Zr4SiC2 in No. 11, Va(Zr)^{×} defect (16-fold site), cell size N_atoms = 28 / DFT-LDA / density of states within about 0.4 eV of the Fermi energy 0.515 states/eV per atom
intermetallic Mg3Ga in No. 59, Hg(Ga) defect, 1 out of 8 / r2SCAN meta-GGA / a-axis lattice constant 4.837 Å / b-axis length 6.082 Å / c-axis lattice parameter 5.493 Å / ⟨d⟩ from the doped site to its 12 NNs 3.056 Å / volume change per atom 0.390 %
MgLa2Cu3Zn4 in P-4m2, neutral Zn vacancy (site 2 of 3), 40-atom cell, from the pure elements / r²SCAN+SOC (remark: doubtful: it includes the strain energy of another functional's geometry) / E_form 1.25 eV
ZrNbGe2Sb2 in No. 99 / TPSS / density of states within about 0.4 eV of the Fermi energy 0.314 states/eV per atom
Mg6Pd2Cu in P-3m1, (11-20) surface, 6.9 Å film / EAM (force field) / specific surface energy 0.57 J/m²
tantalum niobium phosphide (Ta3Nb5P8) in No. 38, Ti(Nb) defect (site 3 of 4), 1 out of 10 / r2SCAN meta-GGA / energy of substitution -0.11 eV
TiCoGe in P31m, Ga substituting for Ge (next to 6 Co and 3 Ti), 1 in 9 / DFT (PBEsol) / density of states within about 0.4 eV of the Fermi energy 0.773 states/eV per atom / spin polarization ratio near the Fermi energy 1.58 % / total spin moment per cell 0.731 Bohr magnetons / largest single-site spin moment (m_max) 0.096 Bohr magnetons
Mn2SbVO6 in No. 14 / HSE06 hybrid DFT (remark: not the ground state) / calculated band gap 2.81 eV
terbium platinum phosphide (TbPtP) in No. 187, (11-20)-oriented surface, t_film = 4.1 Å / PBEsol+SOC / density of states within about 0.2 eV of the Fermi energy 2.706 states/eV per atom / largest single-site spin moment (m_max) 5.609 Bohr magnetons / maximum magnitude of the site-projected orbital moment 1.750 Bohr magnetons
intermetallic Sc6Cu5Zn in No. 65 / DFT (PBEsol) / density of states within about 0.4 eV of the Fermi energy 0.848 states/eV per atom
ruthenium boride (RuB), (11-20) film, around 7 angstroms thick, outermost ruthenium swapped out for iron / DFT (PBEsol) / density of states within about 0.2 eV of the Fermi energy 0.492 states/eV per atom / spin polarization ratio near the Fermi energy -46.58 % / largest single-site spin moment (m_max) 1.557 Bohr magnetons
intermetallic YPt2In (010) in No. 11, t_film = 4.4 Å / HSE06 hybrid DFT / calculated band gap 0.00 eV
HfSnPtS6 in P312 / rVV10 / volume 22.6 Å3/atom
VNi2Zn in P4/mmm, (110) surface, 9.0 Å film / mBEEF / workfunction 4.57 eV
yttrium zirconium antimonide (Y2ZrSb3) in No. 139, (110)-oriented surface, t_film = 12.0 Å / HSE06 hybrid DFT / workfunction 3.72 eV
Pd6NiIn5 in Immm, (001) surface, 6.5 Å film / HSE06 hybrid DFT / density of states within about 0.2 eV of the Fermi energy 0.371 states/eV per atom
Ba2Ru7O18 in P-1, P substituting for O (site 8 of 9), 1 in 18 / DFT (PBEsol) / density of states within about 0.4 eV of the Fermi energy 0.595 states/eV per atom / spin polarization ratio near the Fermi energy -3.30 % / total spin moment per cell 0.733 Bohr magnetons / largest single-site spin moment (m_max) 0.328 Bohr magnetons
intermetallic RhPt4 in No. 87 / DFT (PBEsol) / density of states within about 0.2 eV of the Fermi energy 1.840 states/eV per atom / arithmetic mean of the Voigt and Reuss shear moduli 90.56 GPa / Young's modulus E in the Hill approximation 246.2 GPa / second-order elastic constant C11 399.3 GPa / second-order elastic constant C12 230.8 GPa / second-order elastic constant C13 243.8 GPa
intermetallic AuAg (100) in No. 51, t_film = 11.9 Å / DFT (PBEsol) / specific surface energy 0.98 J/m²
Ga4AlAs4Sb in R3m, Sn substituting for Al, 1 in 4 / r2SCAN meta-GGA (remark: doubtful) / energy of substitution 1.72 eV
vanadium boride (V3B2) in No. 127, Pb(V) defect (6-fold site), 1 out of 18 / rVV10 / density of states within about 0.4 eV of the Fermi energy 0.451 states/eV per atom
Ga3Al2P2Sb3 (11-20) in No. 160, t_film = 4.1 Å / r2SCAN meta-GGA / mean distance to the closest neighbouring atom 2.420 Å / film thickness (nucleus to nucleus) 2.971 Å / smallest interatomic separation 2.289 Å
yttrium ruthenium zinc carbide (YRu2Zn2C) in No. 123, Va(Y)^{×} defect, 24-atom supercell, referenced to the pure elements / optB88-vdW (remark: doubtful: it includes the strain energy of another functional's geometry) / E_form 4.45 eV
intermetallic CaTi2Ir2 in No. 139 / HSEsol+SOC / calculated band gap 0.00 eV
CsMgTlCl6 in P312 / PET-MAD-S 1.6+D3(BJ) (machine-learned potential) / arithmetic mean of the Voigt and Reuss shear moduli 8.31 GPa / Young's modulus E in the Hill approximation 21.79 GPa / second-order elastic constant C11 35.30 GPa / second-order elastic constant C12 15.68 GPa / second-order elastic constant C13 12.86 GPa / second-order elastic constant C33 23.66 GPa
alpha-KLuW2O8, Va(Lu)^{×} defect, cell size N_atoms = 48 / TM / total spin moment per cell 3 Bohr magnetons / largest single-site spin moment (m_max) 0.554 Bohr magnetons
Hf2S3Se in Pm, sheet, 2 layers / rVV10 / CBM depth below vacuum 5.25 eV
intermetallic Rh3NiGa2 in No. 123 / r²SCAN+rVV10 / net magnetic moment μ 0.31 μB/atom
inverse spinel NiAl2O4 in No. 74 / r2SCAN meta-GGA / a-axis lattice constant 5.614 Å / b-axis length 5.727 Å / c-axis lattice parameter 8.057 Å
full-Heusler MnCo2Al (110), t_film = 9.9 Å / HSE06 hybrid DFT (remark: doubtful: it includes the strain energy of another functional's geometry) / specific surface energy 1.69 J/m²
Zr2Ta2MoC5 in Cm, Sn substituting for Ta (site 1 of 2), 1 in 6 / r2SCAN meta-GGA / density of states within about 0.4 eV of the Fermi energy 0.308 states/eV per atom
intermetallic NbV4Mn5 in No. 123 / DFT (PBEsol) / second-order elastic constant C33 479.1 GPa / second-order elastic constant C44 84.35 GPa / polycrystalline Poisson's ratio ν (Hill average) 0.309 / polycrystalline longitudinal sound velocity 7.136 km/s / speed of sound (shear waves, polycrystal) 3.751 km/s / elastic Debye temperature θ_D 546.6 K